Simulation summary

With the study of a magnetic slab (r2SCAN), we obtain for Co2VAl (Fm-3m) a calculated bandgap E$_{g}$ of the non-metallic spin channel at the surface of 0.00 eV.